Calculated properties

formula & system & functional & remark & effective correlation energy U_eff at charge state 0 [eV] \\
\hline
interstitial H near the interface of nitrided SiO2 on 4H-SiC(11-20) & 6.8 Å into the 4H-SiC from interface 2, bonded to 1 C at charge +1, bonded to 4 Si at charge -1 & r2SCAN & one site in one model; the same calculation in HSE06 missed its lab check & -1.09 \\